First-principles data

Q: What does r²SCAN+SOC give for neutral antisite Hf on the Mg sublattice (HfMg) in cubic MgHfPtZn [F4̄3m] (pure-element reservoirs, 32-atom supercell) (remark: doubtful: it includes the strain energy of another functional's geometry)?
A: The defect formation enthalpy ΔH_f is 0.12 eV.

Task: estimate the MS1 result for neutral antisite Ga on the Al sublattice (GaAl) (site 5 of 6) in rhombohedral GaAl₆P₆As [R3m] (pure-element reservoirs, 42-atom supercell) (remark: doubtful: it includes the strain energy of another functional's geometry).
Answer: defect formation enthalpy ΔH_f 0.67 eV